crystal, system, functional, remark, result
"N-covered Ru(0001) at a coverage of 11.9 N atoms/nm², starting from the clean surface", "reaction NH3(g) → N(surface) + 3/2 H2(g), 0.76 nm² slab cell", RPBE//r2SCAN+rVV10, "r2SCAN+rVV10 missed its lab check; a rebuilt layer, which a real surface needn't reach", "integral reaction energy at this coverage, averaged from zero coverage 1.00 eV"
structurally rearranged OH-functionalized amorphous InGaZnO₄ surface following OH-to-Cl ligand exchange at 0.9 nm⁻², "reaction OH(surface) + HCl(g) → Cl(surface) + H2O(g), 1.16 nm² slab cell", rev-vdW-DF2//r2SCAN+rVV10, not checked against measurements; one patch of a glass that a learned potential made, "integral reaction energy at this coverage, averaged from zero coverage -0.93 eV"
"Ge(100) slab with Br surface coverage of 6.3 atoms per square nanometre, built from the bare p(2×2) surface with buckled dimers", "reaction Br(g) → Br(surface), 1.28 nm² slab cell", rev-vdW-DF2//r2SCAN+rVV10, r2SCAN+rVV10 missed its lab check on metals, "integral reaction energy at this coverage, averaged from zero coverage -2.95 eV"
β-Si₃N₄(101̄0) (bare starting surface) after loss of 6.0 N/nm² and uptake of 3 F per N lost, "reaction N(surface) + 3 HF(g) → 3 F(surface) + NH3(g), 1.32 nm² slab cell", rev-vdW-DF2//r2SCAN+rVV10, "not checked against measurements; a rebuilt layer, which a real surface needn't reach", "integral reaction energy at this coverage, averaged from zero coverage -4.72 eV; avg. reaction energy, initial coverage 4.5 nm⁻², final coverage as stated -2.66 eV"
"Si₀.₅Ge₀.₅(100)-(2×1), initially with one H on each dimer atom, in which 0.8 H per nm² have been swapped for Br", "reaction H(surface) + HBr(g) → Br(surface) + H2(g), 1.23 nm² slab cell", HSE06//r2SCAN+rVV10, r2SCAN+rVV10 missed its lab check on metals; one random arrangement of the alloy, "integral reaction energy at this coverage, averaged from zero coverage -0.72 eV"
"fluorinated MgO(111), with 13.1 bridging F per nm², after replacing 6.6 O per nm² by 2 F each", "reaction O(surface) + 2 HF(g) → 2 F(surface) + H2O(g), 0.92 nm² cell", rev-vdW-DF2//r2SCAN+rVV10, "not checked against measurements; a rebuilt layer, which a real surface needn't reach", "integral reaction energy at this coverage, averaged from zero coverage -1.67 eV; avg. reaction energy, initial coverage 4.4 nm⁻², final coverage as stated -1.92 eV"
"OH/H₂O-terminated GaN(0001) (3:1, one ligand on every top Ga) after HCl adsorption at 5.7 nm⁻²", "reaction HCl(g) → HCl(surface, split or whole), 1.05 nm² slab cell", rev-vdW-DF2//r2SCAN+rVV10, "not checked against measurements; a rebuilt layer, which a real surface needn't reach; the polar slab has an unscreened field; the starting surface has a lower form", "integral reaction energy at this coverage, averaged from zero coverage -1.26 eV; avg. reaction energy, initial coverage 3.8 nm⁻², final coverage as stated -1.73 eV"
"initially bare Al(111), after adsorbing 4.8 Cl per nm²", "reaction Cl(g) → Cl(surface), 0.83 nm² cell", rev-vdW-DF2//r2SCAN+rVV10, "r2SCAN+rVV10 missed its lab check; a rebuilt layer, which a real surface needn't reach", "integral reaction energy at this coverage, averaged from zero coverage -3.58 eV"